{"compound": "MnFe2Pt4Co5", "space_group": "Pmmm", "method": "PBEsol", "formation energy per atom [eV atom⁻¹]": -0.1}